Calculated properties

Formula & Case & Theory & Remark & Result \\
\hline
interstitial Ge in amorphous Ta$_{50}$N$_{32}$O$_{18}$ & largest interstitial voids as initial sites, relaxed, arithmetic mean over sites & RPBE on r²SCAN geometries & the same calculation in r2SCAN missed its lab check; a learned potential made the glass; single hops understate the barrier to diffusion & barrier of the easiest single hop 1.77 eV; solution energy at the easiest hop's saddle (against bulk Ge) 2.85 eV \\
interstitial Li in amorphous W$_{36}$Si$_{14}$N$_{50}$ & largest interstitial voids as initial sites, relaxed, arithmetic mean over sites & RPBE on r²SCAN geometries & the same calculation in r2SCAN missed its lab check; a learned potential made the glass; single hops understate the barrier to diffusion & barrier of the easiest single hop 1.21 eV \\
interstitial Ta in amorphous W$_{50}$Si$_{20}$N$_{30}$ & largest interstitial voids as initial sites, relaxed, arithmetic mean over sites & r²SCAN & this method missed its lab check; a learned potential made the glass; other atoms move most in some hops; a lower path may be missing; some hops don't start from their lowest state; single hops understate the barrier to diffusion & barrier of the easiest single hop 2.67 eV \\
an extra Na atom in amorphous Ru50Ti50 & relaxed from the largest voids, mean over sites & PBEsol on r²SCAN geometries & the same calculation in r2SCAN missed its lab check; a learned potential made the glass; single hops understate the barrier to diffusion & barrier of the easiest single hop 0.76 eV \\
interstitial B in amorphous W$_{39}$Si$_{23}$N$_{38}$ & largest interstitial voids as initial sites, relaxed, arithmetic mean over sites & RPBE on r²SCAN geometries & the same calculation in r2SCAN missed its lab check; a learned potential made the glass; some hops end in hardly any well; single hops understate the barrier to diffusion & barrier of the easiest single hop 1.12 eV; solution energy at the easiest hop's saddle (against bulk B) 1.08 eV \\
interstitial Ge in amorphous Ta$_{75}$Si$_{25}$ & largest interstitial voids as initial sites, relaxed, arithmetic mean over sites & r²SCAN & this method missed its lab check; a learned potential made the glass; single hops understate the barrier to diffusion & barrier of the easiest single hop 0.81 eV; solution energy at the easiest hop's saddle (against bulk Ge) 1.57 eV \\
interstitial La in amorphous Mo$_2$C & largest interstitial voids as initial sites, relaxed, arithmetic mean over sites & PBEsol on r²SCAN geometries & the same calculation in r2SCAN missed its lab check; a learned potential made the glass; a lower path may be missing; single hops understate the barrier to diffusion & barrier of the easiest single hop 2.83 eV; solution energy at the easiest hop's saddle (against bulk La) 4.10 eV \\
interstitial La in amorphous W$_2$C & largest interstitial voids as initial sites, relaxed, arithmetic mean over sites & RPBE on r²SCAN geometries & the same calculation in r2SCAN missed its lab check; a learned potential made the glass; other atoms move most in some hops; some hops don't start from their lowest state; single hops understate the barrier to diffusion & barrier of the easiest single hop 3.25 eV; solution energy at the easiest hop's saddle (against bulk La) 5.65 eV \\